Simulation summary

## Ca2FGa2N2Na (Cmcm)
DFT-r2SCAN results
modulus of elasticity in shear: 44 GPa
Young's modulus of elasticity: 109 GPa